IrCoTi2 (Fm-3m)
functional: DFT (r2SCAN)
calculated band gap with spin-orbit coupling: 0.00 eV

HfTe (Pnma)
functional: hybrid DFT (HSE06)
calculated band gap with spin-orbit coupling: 0.00 eV

Pd4Ca2Sb3As (P-4m2)
functional: hybrid DFT (HSE06)
calculated band gap with spin-orbit coupling: 0.00 eV

Zn15Au2Hf2 (R-3m)
functional: DFT (r2SCAN)
calculated band gap with spin-orbit coupling: 0.00 eV